hexagonal LiI, under biaxial strain of -1.5% in the (0001) plane by PBEsol -> orientationally averaged effective hole mass (harmonic average) 0.906 m0, strain energy per atom 1.059 meV atom⁻¹, mean in-plane stress (negative in compression) -0.362 GPa